First-principles data

Calculations on the (101) surface of Pt5Zn4Ga [P4/mmm] (8.4 Å film) with r2SCAN+SOC (remark: doubtful: the cells may differ in a second way, such as a distortion that only some of them made, so their differences needn't come from the stated change) yield a density of states within about 0.2 eV of the Fermi energy of 0.288 states/eV per atom. Calculations on Mg4YAu5 [P4/mmm] with r2SCAN+SOC yield a density of states within about 0.4 eV of the Fermi energy of 0.343 states/eV per atom. With HSE06, we obtain for oxygen-site arsenic (site 2 of 3) in double perovskite tricalcium tellurate (site fraction 1/24) an a-axis lattice constant of 5.661 Å, a b-axis lattice constant of 5.962 Å, a c-axis length of 9.837 Å, a ⟨dNN⟩ at the dopant site of 2.435 Å and a per-atom volume change ΔV/V0 of 5.297 %. Calculations on platinum-site palladium (site 1 of 2) in NbPt3 [I4/mmm] (16.7% Pd doping) with r2SCAN+SOC yield a density of states within about 0.4 eV of the Fermi energy of 0.492 states/eV per atom.